Computed values

WC run on Ag₂CuSn (P3m1, trigonal), P = 10 GPa finished: density of states within about 0.2 eV of the Fermi energy = 0.300 states/eV per atom